{"compound": "Ni9GaAl2", "space_group": "P4/mmm", "method": "PBE", "remark": "doubtful", "density of states within about 0.4 eV of the Fermi level [states/eV per atom]": 0.832, "spin polarisation near the Fermi level [%]": -31.13}
{"compound": "PdMgTe₄", "space_group": "#14", "system": "+1% (010) biaxial strain", "method": "PBE", "density of states within about 0.4 eV of the Fermi level [states/eV per atom]": 0.459, "energy relative to the unstrained cell [meV/atom]": 1.154, "mean in-plane stress, positive in tension [GPa]": 0.644}
{"compound": "Sn2Si4C5Ge", "space_group": "Pm", "system": "+1% uniaxial strain along [100]", "method": "LDA", "density of states within about 0.4 eV of the Fermi level [states/eV per atom]": 0.086}
{"compound": "Cd2TeSe", "space_group": "P4mm", "method": "PBE+rVV10L", "density of states within about 0.4 eV of the Fermi level [states/eV per atom]": 0.190}
{"compound": "ReW₃S₄Se₄", "space_group": "#156", "system": "pressure: 4 GPa", "method": "PBE+D3(BJ)", "density of states within about 0.4 eV of the Fermi level [states/eV per atom]": 0.225}
{"compound": "VZr₂HfO₈", "space_group": "#38", "method": "PBEsol", "remark": "doubtful", "density of states within about 0.4 eV of the Fermi level [states/eV per atom]": 0.180, "spin polarisation near the Fermi level [%]": 99.63}
{"compound": "Pt₂SnTaTe₈", "space_group": "#10", "system": "+0.75% (001) biaxial strain", "method": "vdW-DF-cx", "density of states within about 0.4 eV of the Fermi level [states/eV per atom]": 0.561}
{"compound": "VTiO₄", "space_group": "#113", "system": "+1% (001) biaxial strain", "method": "PBE", "density of states within about 0.4 eV of the Fermi level [states/eV per atom]": 0.390, "spin polarisation near the Fermi level [%]": 93.07, "largest spin moment on one atom [μB]": 0.938, "energy relative to the unstrained cell [meV/atom]": 2.308, "mean in-plane stress, positive in tension [GPa]": 3.478}
{"compound": "Au2In6Sn", "space_group": "P-3m1", "method": "PBE", "density of states within about 0.4 eV of the Fermi level [states/eV per atom]": 0.329}
{"compound": "Al₆Pt₆W", "space_group": "#8", "system": "(001)-plane biaxial strain: -3%, cell clamped out of plane", "method": "r2SCAN", "density of states within about 0.4 eV of the Fermi level [states/eV per atom]": 0.358}
{"compound": "Ni₂FeO₄", "space_group": "#227", "method": "RPBE", "remark": "doubtful", "density of states within about 0.4 eV of the Fermi level [states/eV per atom]": 0.811}
{"compound": "terbium monotelluride", "space_group": "#139", "method": "PBE", "remark": "not the ground state; doubtful: the run may have ended in a false, metastable or unconverged electronic or spin state", "density of states within about 0.4 eV of the Fermi level [states/eV per atom]": 3.084, "largest spin moment on one atom [μB]": 5.490}
{"compound": "ZnLi", "space_group": "#141", "method": "PBE+D3(BJ)", "density of states within about 0.4 eV of the Fermi level [states/eV per atom]": 0.302}
{"compound": "ReVMo₂S₈", "space_group": "#25", "system": "(010)-plane biaxial strain: +2.4%, cell clamped out of plane", "method": "PBE+D3(BJ)", "density of states within about 0.4 eV of the Fermi level [states/eV per atom]": 0.400, "energy relative to the unstrained cell [meV/atom]": 12.88, "mean in-plane stress, positive in tension [GPa]": 5.196}
{"compound": "ReMo₂WS₈", "space_group": "#187", "system": "uniaxially strained by +2% along [112̄0]", "method": "PBE+D3(BJ)", "density of states within about 0.4 eV of the Fermi level [states/eV per atom]": 0.263, "energy relative to the unstrained cell [meV/atom]": 3.456, "uniaxial stress, positive in tension [GPa]": 3.149}
{"compound": "NiFe₇B₄", "space_group": "#38", "system": "pressure: 2.5 GPa", "method": "r2SCAN", "density of states within about 0.4 eV of the Fermi level [states/eV per atom]": 0.470, "spin polarisation near the Fermi level [%]": -37.46, "largest spin moment on one atom [μB]": 2.501}
{"compound": "NbZrHf₂O₈", "space_group": "#38", "system": "uniaxially strained by +1.5% along [100]", "method": "PBEsol", "remark": "doubtful", "density of states within about 0.4 eV of the Fermi level [states/eV per atom]": 0.303}
{"compound": "VAlAs₂I₂", "space_group": "#38", "system": "uniaxially strained by -1.5% along [100]", "method": "PBE+D3(BJ)", "density of states within about 0.4 eV of the Fermi level [states/eV per atom]": 0.493, "largest spin moment on one atom [μB]": 2.316, "energy relative to the unstrained cell [meV/atom]": 0.978, "uniaxial stress, positive in tension [GPa]": -0.801}
{"compound": "NiPt", "space_group": "P3m1", "system": "no spin", "method": "revPBE", "remark": "doubtful", "density of states within about 0.4 eV of the Fermi level [states/eV per atom]": 1.954}
{"compound": "TaZrGe₂", "space_group": "#71", "method": "PBE", "density of states within about 0.4 eV of the Fermi level [states/eV per atom]": 0.461}
{"compound": "Ni₉PtFeMn", "space_group": "#156", "method": "PBE", "density of states within about 0.4 eV of the Fermi level [states/eV per atom]": 1.072, "spin polarisation near the Fermi level [%]": -42.30, "largest spin moment on one atom [μB]": 3.238}
{"compound": "Sn₆C₅Ge", "space_group": "#156", "method": "LDA", "remark": "doubtful", "density of states within about 0.4 eV of the Fermi level [states/eV per atom]": 0.157}
{"compound": "Ni₉PtRu₂", "space_group": "#123", "method": "r2SCAN", "density of states within about 0.4 eV of the Fermi level [states/eV per atom]": 0.998, "spin polarisation near the Fermi level [%]": -53.35, "largest spin moment on one atom [μB]": 1.862}
{"compound": "Sn₆Cu₅Au", "space_group": "#164", "system": "+1.5% (101̄0) biaxial strain", "method": "revPBE", "density of states within about 0.4 eV of the Fermi level [states/eV per atom]": 0.322}
{"compound": "VSeS", "space_group": "P-6m2", "method": "PBE", "density of states within about 0.4 eV of the Fermi level [states/eV per atom]": 0.451, "spin polarisation near the Fermi level [%]": -14.23, "largest spin moment on one atom [μB]": 1.046}
{"compound": "VNb₂Ta₃N₆", "space_group": "#174", "system": "uniaxially strained by +1% along [0001]", "method": "r2SCAN", "density of states within about 0.4 eV of the Fermi level [states/eV per atom]": 0.157}
{"compound": "TiWMo2Se6Te2", "space_group": "Cm", "system": "+1% biaxial strain in the (100) plane, other dimensions held", "method": "optB88-vdW", "density of states within about 0.4 eV of the Fermi level [states/eV per atom]": 0.348}
{"compound": "AlTa₃C₂ MAX phase", "system": "+0.75% (101̄0) biaxial strain", "method": "PBEsol", "density of states within about 0.4 eV of the Fermi level [states/eV per atom]": 0.198, "energy relative to the unstrained cell [meV/atom]": 2.202, "mean in-plane stress, positive in tension [GPa]": 3.654}
{"compound": "palladium diselenide", "space_group": "#61", "method": "optB88-vdW", "density of states within about 0.4 eV of the Fermi level [states/eV per atom]": 0.573}
{"compound": "Cu₆SeS₅", "space_group": "#156", "system": "shear strain of +4.5% between the [0001] and [11̄00] directions", "method": "MS2", "density of states within about 0.4 eV of the Fermi level [states/eV per atom]": 0.325}
{"compound": "Ti2Ni", "space_group": "Fd-3m", "system": "at 6 GPa", "method": "PBEsol", "remark": "doubtful: the average over energy may be far from the value at the Fermi level itself, and can even change the other way", "density of states within about 0.4 eV of the Fermi level [states/eV per atom]": 1.429}
{"compound": "ZrCo₆SiGe₅", "space_group": "#183", "system": "+1.5% (0001) biaxial strain", "method": "LDA", "remark": "doubtful: the average over energy may be far from the value at the Fermi level itself, and can even change the other way", "density of states within about 0.4 eV of the Fermi level [states/eV per atom]": 0.728}